DFT results

Q: What does LDA give for GaRe2C [P6_3/mmc, hexagonal]?
A: The electronic DOS in a window of about ±0.2 eV centered on the Fermi energy is 0.823 states/eV per atom.

Q: What does r²SCAN give for CdPdY [P-62m, hexagonal]?
A: The electronic DOS in a window of about ±0.2 eV centered on the Fermi energy is 0.717 states/eV per atom.

Q: What does SG4 give for CuV2 [Fmmm, orthorhombic] (+2.4% (001) biaxial strain, out-of-plane dimension fixed) (remark: doubtful: the k-mesh, or the interpolation on it, may be too coarse)?
A: The electronic DOS in a window of about ±0.2 eV centered on the Fermi energy is 0.886 states/eV per atom.

Task: estimate the r²SCAN result for In3PtPd2Ti3 [P-62m, hexagonal] (+2.4% uniaxial deformation along [0001]).
Answer: electronic DOS in a window of about ±0.2 eV centered on the Fermi energy 0.429 states/eV per atom, maximum local spin moment 0.547 Bohr magnetons and uniaxial stress σ (positive in tension) 2.121 GPa

Task: estimate the GGA-PBEsol result for Ce3Ni2B2N3 [I4/mmm] (+1% biaxial strain in the (001) plane).
Answer: electronic DOS in a window of about ±0.2 eV centered on the Fermi energy 1.140 states/eV per atom, E_strain 2.845 meV/atom and direction-averaged in-plane stress σip (positive for tension) 3.295 GPa

Q: What does HSE give for NdIrSb [I41md]?
A: The electronic DOS in a window of about ±0.2 eV centered on the Fermi energy is 0.237 states/eV per atom, the spin polarization ratio near the Fermi energy is -0.21 % and the maximum local spin moment is 2.878 Bohr magnetons.

Q: What does SCAN+rVV10 give for SnSTe [P2/m, monoclinic]?
A: The electronic DOS in a window of about ±0.2 eV centered on the Fermi energy is 0.200 states/eV per atom.

Task: estimate the AM05 result for In4Al2Sr3 [C2/m, monoclinic].
Answer: electronic DOS in a window of about ±0.2 eV centered on the Fermi energy 0.395 states/eV per atom

Q: What does optB88-vdW give for In5N2Sb3 [Imm2, orthorhombic] (at 3 GPa)?
A: The electronic DOS in a window of about ±0.2 eV centered on the Fermi energy is 0.258 states/eV per atom.

Q: What does GGA-PBEsol give for SnAu2Ag5Sb [Imm2, orthorhombic] (in the In5Au2SnSb lattice)?
A: The electronic DOS in a window of about ±0.2 eV centered on the Fermi energy is 0.394 states/eV per atom.

Task: estimate the HSE result for Zr3Ge [Pm-3n, cubic] (in the Nb3Ge lattice).
Answer: electronic DOS in a window of about ±0.2 eV centered on the Fermi energy 0.816 states/eV per atom

Q: What does MS-B86bl give for Pt2Ni3Pb4 [P3m1] (-2.25% biaxial strain in the (0001) plane)?
A: The electronic DOS in a window of about ±0.2 eV centered on the Fermi energy is 0.513 states/eV per atom.